ZrVCrN3 [P3m1, no. 156]
functional: DFT (PBEsol)
E_form: -1.1 eV/atom

Ga4Se3S [P63mc], at 3 GPa
functional: rev-vdW-DF2
remark: doubtful
electron effective mass: 0.34 m_0

HgCuF5 [C2/m, no. 12]
functional: DFT (r2SCAN)
N(E) within ~0.2 eV of E_F: 0.206 states/eV per atom
spin polarization near E_F: 42.61 %
maximum site-projected spin moment: 1.046 μB

GaVO4 [P1], on the lattice of GaNbO4
functional: hybrid DFT (HSE06)
calculated electronic band gap: 3.0 eV